dried a-SiO2 substrate with strained Si exposed at the surface and free OH at 1.4 groups/nm², MoO2Cl2 adsorbed on a full inhibitor layer of aniline (bound by aniline → C6H6N* + H*; 1.4 per nm²), less one molecule per cell,, slab cell with a surface area of 1.45 nm² by r2SCAN+rVV10 (remark: one patch of a glass that a learned potential made; the slab has a lower form) -> closest approach of the molecule's O to any surface H atom 1.85 Å, closest approach of the molecule's O to any surface Si atom 1.79 Å, height of the precursor Mo atom above the topmost heavy atom of the undisturbed layer 0.1 Å, adsorbate net charge from Bader analysis -0.31 e